crystal  space group  system  theory  remark  net moment [μB/atom]
Co2Ni8Zn(001) surface  C2/m  slab thickness = 10.6 Å  r2SCAN  -  0.85
VMnRuCo(110) surface  F-43m  slab thickness = 8.2 Å  r2SCAN  doubtful  1.07
Fe5Ni6Ga  C2/m  -  HSE06  -  1.61
Co2Ni3(110) surface  I4/mmm  slab thickness = 3.4 Å  PBEsol  -  1.16
MgSc3Fe2(101) surface  P4/mmm  slab thickness = 11.9 Å  LDA  doubtful: the result may owe much to the strain of another method's geometry  0.32
Mn2PdNi3  P2/m  -  optPBE-vdW  -  1.47
V2Mn3CoSi2(11-20) surface  R3m  slab thickness = 3.9 Å  r2SCAN  doubtful  0.54
Rh3CoGa4(110) surface  P4/mmm  slab thickness = 8.4 Å  PBEsol  -  0.02
Dy2AuAl6Si4  R-3m  -  MS-B86bl  not the ground state  0.70
Fe2Co3Pt4  C2/m  (001) surface, 15.0 Å film  LDA  -  1.39
TiAu2  I4/mmm  -  WC  -  0.11
Ni5Si  Pmmn  -  r2SCAN+rVV10  -  0.27